Simulation summary

Formula & Space group & System & Theory & Remark & Result \\
\hline
BN & F-43m & As replacing B (As(B)), neutral point defects, number density 1·10²⁰ cm⁻³ & PBEsol (partly with r²SCAN force constants) + T-matrix and Boltzmann transport & the same calculation in r2SCAN missed its lab check; from a small supercell, whose images affect the defect strongly & lattice thermal conductivity at 300 K (with only the defect's mass change) 362 W/(m K); lattice thermal conductivity at 300 K (with only the defect's force-constant change) 380 W/(m K) \\
4H-SiC & P63mc & Y on Si's site, 4H polytype, quasi-cubic (k) Si site, charge -1, no free-carrier scattering, 1e20 defects/cm³, averaged over directions & r²SCAN + T-matrix and Boltzmann transport & this method missed its lab check on dopants that give free carriers; the defect's scattering is probably a little low & lattice thermal conductivity at 300 K (with only the defect's force-constant change) 200 W/(m K) \\
zinc-blende GaAs & F-43m & interstitial B, charge +1, no free-carrier scattering, 1e20 defects/cm³ & HSE06 (partly with r²SCAN force constants) + T-matrix and Boltzmann transport & the same calculation in r2SCAN missed its lab check on dopants that give free carriers; the defect's scattering is probably a little low; from a small supercell, whose images affect the defect strongly & lattice thermal conductivity at 300 K (with only the defect's force-constant change, as if it had no mass) 23.8 W/(m K) \\
diamond cubic Si & Fd-3m & Si vacancy, +2 charge state, 1 × 10²⁰ defects per cm³, excluding phonon scattering by free carriers & r²SCAN + T-matrix and Boltzmann transport & this method missed its lab check on dopants that give free carriers; the change in the bonds probably reaches beyond the atoms calculated; a lower structure may have been missed; this charge state may not be the stable one; rough, as an atom is too loosely held to be harmonic; sensitive to a small gap between the defect's levels & lattice thermal conductivity at 300 K (free paths limited by boundaries to 20 nm) 12.0 W/(m K); lattice thermal conductivity at 300 K (free paths limited by boundaries to 100 nm) 20.2 W/(m K); lattice thermal conductivity at 300 K (free paths limited by boundaries to 1000 nm) 27.5 W/(m K) \\
wurtzite AlN & P6_3mc & In replacing Al (In(Al)), charge state 0, orientational average & r²SCAN + T-matrix and Boltzmann transport & this method missed its lab check & lattice thermal conductivity at 300 K (1e17 defects/cm³) 342 W/(m K); lattice thermal conductivity at 300 K (1e18 defects/cm³) 327 W/(m K); lattice thermal conductivity at 300 K (1e19 defects/cm³) 264 W/(m K); lattice thermal conductivity at 300 K (1e20 defects/cm³) 139 W/(m K); lattice thermal conductivity at 300 K (1e21 defects/cm³) 42.9 W/(m K) \\
wurtzite ZnO & P6_3mc & As replacing O (As(O)), defects of charge -1 at 1×10²⁰ cm⁻³, no scattering by free electrons or holes, mean over crystal directions & PBEsol (partly with r²SCAN force constants) + T-matrix and Boltzmann transport & the same calculation in r2SCAN missed its lab check on dopants that give free carriers & lattice thermal conductivity at 300 K (with only the defect's mass change) 40.8 W/(m K) \\
MgO & Fm-3m & B replacing Mg (B(Mg)), neutral defect with 1 unpaired electron, boron relaxed off-center & PBEsol (partly with r²SCAN force constants) + T-matrix and Boltzmann transport & the same calculation in r2SCAN missed its lab check; leaves out scattering by the defect's spin or reorientation & lattice thermal conductivity at 300 K (1e17 defects/cm³) 54.2 W/(m K); lattice thermal conductivity at 300 K (1e18 defects/cm³) 54.0 W/(m K); lattice thermal conductivity at 300 K (1e19 defects/cm³) 51.9 W/(m K); lattice thermal conductivity at 300 K (1e20 defects/cm³) 39.7 W/(m K); lattice thermal conductivity at 300 K (1e21 defects/cm³) 20.3 W/(m K) \\
B3 AlAs & - & P replacing Al (P(Al)), neutral point defects, number density 1·10²⁰ cm⁻³ & PBEsol (partly with r²SCAN force constants) + T-matrix and Boltzmann transport & the same calculation in r2SCAN missed its lab check; from a small supercell, whose images affect the defect strongly; the force constants are rough & lattice thermal conductivity at 300 K (with only the defect's mass change) 70.2 W/(m K); lattice thermal conductivity at 300 K (with only the defect's force-constant change) 23.6 W/(m K) \\
rutile GeO2 & P42/mnm & N on O's site, charge -1, no free-carrier scattering, 1e20 defects/cm³ & HSE06 (partly with r²SCAN force constants) + T-matrix and Boltzmann transport & the same calculation in r2SCAN missed its lab check on dopants that give free carriers; the defect's scattering is probably a little low & lattice thermal conductivity at 300 K (perpendicular to c) 41.6 W/(m K); lattice thermal conductivity at 300 K (along c) 67.7 W/(m K) \\
diamond (C) & - & Fe interstitial defect (Fe(i)), net charge: +1, unpaired electrons: 1, free-carrier scattering omitted & r²SCAN + T-matrix and Boltzmann transport & this method missed its lab check on dopants that give free carriers; leaves out scattering by the defect's spin or reorientation; rough, as it's largely extrapolated to long waves & lattice thermal conductivity at 300 K (1e21 defects/cm³) 127 W/(m K) \\
alpha-Al2O3 & - & Ge replacing Al (Ge(Al)), +1 charge state, 1 × 10²⁰ defects per cm³, excluding phonon scattering by free carriers & r²SCAN + T-matrix and Boltzmann transport & this method missed its lab check on dopants that give free carriers; the defect's scattering is probably a little low & lattice thermal conductivity at 300 K (perpendicular to c) 34.0 W/(m K); lattice thermal conductivity at 300 K (along c) 34.9 W/(m K) \\
bromellite (BeO) & - & B replacing Be (B(Be)), defects of charge +1 at 1×10²⁰ cm⁻³, no scattering by free electrons or holes, mean over crystal directions & HSE06 (partly with r²SCAN force constants) + T-matrix and Boltzmann transport & the same calculation in r2SCAN missed its lab check on dopants that give free carriers; the defect's scattering is probably a little low & lattice thermal conductivity at 300 K (free paths limited by boundaries to 20 nm) 50.1 W/(m K); lattice thermal conductivity at 300 K (free paths limited by boundaries to 100 nm) 125 W/(m K); lattice thermal conductivity at 300 K (free paths limited by boundaries to 1000 nm) 220 W/(m K) \\
wurtzite GaN & - & Ru replacing Ga (Ru(Ga)), +1 charge state, excluding phonon scattering by free carriers, isotropic average & r²SCAN + T-matrix and Boltzmann transport & this method missed its lab check on dopants that give free carriers; the defect's scattering is probably a little low & lattice thermal conductivity at 300 K (1e17 defects/cm³) 240 W/(m K); lattice thermal conductivity at 300 K (1e18 defects/cm³) 238 W/(m K); lattice thermal conductivity at 300 K (1e19 defects/cm³) 217 W/(m K); lattice thermal conductivity at 300 K (1e20 defects/cm³) 141 W/(m K); lattice thermal conductivity at 300 K (1e21 defects/cm³) 62.0 W/(m K) \\
bixbyite In2O3 & - & Se replacing O (Se(O)), charge state q = 0 & r²SCAN + T-matrix and Boltzmann transport & this method missed its lab check & lattice thermal conductivity at 300 K (1e17 defects/cm³) 13.4 W/(m K); lattice thermal conductivity at 300 K (1e18 defects/cm³) 13.4 W/(m K); lattice thermal conductivity at 300 K (1e19 defects/cm³) 13.0 W/(m K); lattice thermal conductivity at 300 K (1e20 defects/cm³) 10.7 W/(m K); lattice thermal conductivity at 300 K (1e21 defects/cm³) 6.34 W/(m K) \\
zinc-blende GaP & F-43m & Co replacing Ga (Co(Ga)), defect density 1e20 cm-3, -1 charge state, 3 unpaired spins, electron-phonon scattering not included & PBEsol (partly with r²SCAN force constants) + T-matrix and Boltzmann transport & the same calculation in r2SCAN missed its lab check on dopants that give free carriers; leaves out scattering by the defect's spin or reorientation; the change in the bonds probably reaches beyond the atoms calculated & lattice thermal conductivity at 300 K (with only the defect's mass change) 93.0 W/(m K) \\
alpha-Ga2O3 & - & directionally averaged & HSE06 (partly with r²SCAN force constants) + Boltzmann transport (3- and 4-phonon and isotope scattering) & not checked against measurements & lattice thermal conductivity at 300 K (free paths limited by boundaries to 20 nm) 5.71 W/(m K); lattice thermal conductivity at 300 K (free paths limited by boundaries to 100 nm) 8.69 W/(m K); lattice thermal conductivity at 300 K (free paths limited by boundaries to 1000 nm) 12.5 W/(m K) \\
ZnInGaO4 & R3m & Be replacing In (Be(In)), 1×10²⁰ cm⁻³ of off-center beryllium in the -1 charge state, ordered host model, no scattering by free electrons or holes, mean over crystal directions & r²SCAN + T-matrix and Boltzmann transport & this method missed its lab check on dopants that give free carriers; the real, disordered material conducts heat much less well & lattice thermal conductivity at 300 K (with only the defect's mass change) 22.9 W/(m K) \\
β-Si3N4 & - & Mg replacing Si (Mg(Si)), defects of charge -2 at 1×10²⁰ cm⁻³, no scattering by free electrons or holes, mean over crystal directions & r²SCAN + T-matrix and Boltzmann transport & this method missed its lab check on dopants that give free carriers; the defect's scattering is probably a little low; this method makes the pure crystal's conductivity far too high & lattice thermal conductivity at 300 K (free paths limited by boundaries to 20 nm) 17.9 W/(m K); lattice thermal conductivity at 300 K (free paths limited by boundaries to 100 nm) 35.6 W/(m K); lattice thermal conductivity at 300 K (free paths limited by boundaries to 1000 nm) 67.6 W/(m K) \\
monoclinic HfO2 & P21/c & Na on Hf's site, charge -3, no free-carrier scattering, 1e20 defects/cm³, averaged over directions & HSE06 (partly with r²SCAN force constants) + T-matrix and Boltzmann transport & the same calculation in r2SCAN missed its lab check on dopants that give free carriers; the host's anharmonic force constants fit less well than usual & lattice thermal conductivity at 300 K (with only the defect's mass change) 12.2 W/(m K) \\
zinc-blende InP & F-43m & Ga on In's site, neutral, 1e20 defects/cm³ & r²SCAN + T-matrix and Boltzmann transport & this method missed its lab check & lattice thermal conductivity at 300 K (free paths limited by boundaries to 20 nm) 4.16 W/(m K); lattice thermal conductivity at 300 K (free paths limited by boundaries to 100 nm) 10.1 W/(m K); lattice thermal conductivity at 300 K (free paths limited by boundaries to 1000 nm) 23.2 W/(m K) \\
zinc-blende AlSb & - & Si replacing Al (Si(Al)), q = +1, no scattering by free electrons or holes & r²SCAN + T-matrix and Boltzmann transport & this method missed its lab check on dopants that give free carriers; the defect's scattering is probably a little low & lattice thermal conductivity at 300 K (1e17 defects/cm³) 62.8 W/(m K); lattice thermal conductivity at 300 K (1e18 defects/cm³) 62.6 W/(m K); lattice thermal conductivity at 300 K (1e19 defects/cm³) 60.5 W/(m K); lattice thermal conductivity at 300 K (1e20 defects/cm³) 48.1 W/(m K); lattice thermal conductivity at 300 K (1e21 defects/cm³) 26.1 W/(m K) \\
zinc-blende BP & F-43m & Sb replacing B (Sb(B)), +2 charge state, 1 × 10²⁰ defects per cm³, excluding phonon scattering by free carriers & HSE06 (partly with r²SCAN force constants) + T-matrix and Boltzmann transport & the same calculation in r2SCAN missed its lab check on dopants that give free carriers; from a small supercell, whose images affect the defect strongly & lattice thermal conductivity at 300 K (free paths limited by boundaries to 20 nm) 27.2 W/(m K); lattice thermal conductivity at 300 K (free paths limited by boundaries to 100 nm) 59.4 W/(m K); lattice thermal conductivity at 300 K (free paths limited by boundaries to 1000 nm) 93.6 W/(m K) \\
zinc-blende GeSi & F-43m & P on Ge's site, ordered model, charge +1, no free-carrier scattering & HSE06 (partly with r²SCAN force constants) + T-matrix and Boltzmann transport & the same calculation in r2SCAN missed its lab check on dopants that give free carriers; the real, disordered material conducts heat much less well & lattice thermal conductivity at 300 K (1e17 defects/cm³) 133 W/(m K); lattice thermal conductivity at 300 K (1e18 defects/cm³) 132 W/(m K); lattice thermal conductivity at 300 K (1e19 defects/cm³) 126 W/(m K); lattice thermal conductivity at 300 K (1e20 defects/cm³) 93.4 W/(m K); lattice thermal conductivity at 300 K (1e21 defects/cm³) 42.5 W/(m K) \\
rutile SnO2 & - & Y replacing Sn (Y(Sn)), defects of charge -1 at 1×10²⁰ cm⁻³, no scattering by free electrons or holes, mean over crystal directions & HSE06 (partly with r²SCAN force constants) + T-matrix and Boltzmann transport & the same calculation in r2SCAN missed its lab check on dopants that give free carriers; the defect's scattering is probably a little low & lattice thermal conductivity at 300 K (free paths limited by boundaries to 20 nm) 11.2 W/(m K); lattice thermal conductivity at 300 K (free paths limited by boundaries to 100 nm) 20.7 W/(m K); lattice thermal conductivity at 300 K (free paths limited by boundaries to 1000 nm) 32.5 W/(m K) \\